Calculated properties

According to DFT-r2SCAN, In2O3 (Ia-3) doped with niobium to 4.8×10²⁰ cm⁻³ (1.56% of the indium sites) (periodic array of neutral dopants, site beside 6 O, at the undoped r2SCAN lattice, a competing form, moved to the site beside 6 O, site symmetry -3) (remark: not checked against measurements) has an energy relative to the preferred form with site symmetry 2 of 0.33 eV, a mean nearest-neighbor distance of Nb of 2.011 Å and a displacement of Nb from the lattice site of 0.00 Å.